Computed values

Q: What does PBEsol give for GaBP$_{2}$ (space group P3m1) (remark: doubtful)?
A: The mean high-frequency relative permittivity is 10.50, the isotropic average of the lattice thermal conductivity tensor at 300 K is 57.75 W/m·K, the basal-plane (⊥ c) lattice thermal conductivity at T = 300 K is 63.03 W/m·K, the c-axis lattice thermal conductivity at 300 K is 47.19 W/m·K, the average lattice thermal conductivity of the isotopically pure crystal at 300 K is 61.32 W/m·K and the long-wavelength index of refraction (isotropic average) is 3.240.

Q: What does PBEsol give for CdGeN$_{2}$ (cadmium germanium nitride) (space group R$\bar{3}$m) (remark: doubtful)?
A: The mean high-frequency relative permittivity is 10.45 and the long-wavelength index of refraction (isotropic average) is 3.232.

Q: What does LDA give for Si (elemental silicon) (under an applied pressure of 1.5 GPa)?
A: The mean high-frequency relative permittivity is 13.30, the long-wavelength index of refraction (isotropic average) is 3.647 and the optical birefringence (extraordinary minus ordinary) is 0.000.
Experimentally, Si (Fd-3m) at ambient pressure has a refractive index of 3.44 (bulk). Experimentally, Si (cubic, Fd-3m) at ambient pressure has an electronic permittivity of 11.7.

Q: What does PBEsol give for Cd$_{2}$ZnTe$_{3}$ (space group I$\bar{4}$m2) (remark: doubtful)?
A: The mean high-frequency relative permittivity is 9.356 and the long-wavelength index of refraction (isotropic average) is 3.059.

Q: What does LDA give for AlBP$_{2}$ (space group P3m1) (remark: doubtful)?
A: The mean high-frequency relative permittivity is 10.05 and the long-wavelength index of refraction (isotropic average) is 3.171.

Task: estimate the PBEsol result for ordered ZnS$_{0.5}$Se$_{0.5}$ (space group P$\bar{4}$m2) (+4.5% (001) biaxial strain, out-of-plane dimension fixed) (remark: doubtful).
Answer: mean high-frequency relative permittivity 6.992 and long-wavelength index of refraction (isotropic average) 2.644

Q: What does PBEsol give for ordered CuI$_{0.25}$Br$_{0.75}$ (space group P$\bar{4}$3m) (remark: doubtful)?
A: The mean high-frequency relative permittivity is 7.142 and the long-wavelength index of refraction (isotropic average) is 2.672.

Q: What does PBEsol give for Li4HI3 (space group Pm-3m)?
A: The mean high-frequency relative permittivity is 4.309, the long-wavelength index of refraction (isotropic average) is 2.076 and the optical birefringence (extraordinary minus ordinary) is 0.000.